When In3Li2 (space group P4/nmm) is calculated with r2SCAN, for the best-conducting or the mean polarisation, the energy of the lowest plasmon for the best-conducting or the mean polarisation is 11.46 eV.
We ran PBEsol, for the best-conducting or the mean polarisation on Al2Pd2Ba (space group P4/nmm) (wavelength: 633, thickness: 10) and found that its energy of the lowest plasmon for the best-conducting or the mean polarisation is 11.35 eV.
We ran PBEsol, for the best-conducting or the mean polarisation on Al2Ag (space group I4/mmm) (wavelength: 633, thickness: 10) and found that its energy of the lowest plasmon for the best-conducting or the mean polarisation is 14.52 eV.
We ran PBE, for the best-conducting or the mean polarisation on InHg2Li2 (space group I4mm) (wavelength: 250, thickness: 10) and found that its energy of the lowest plasmon for the best-conducting or the mean polarisation is 9.74 eV.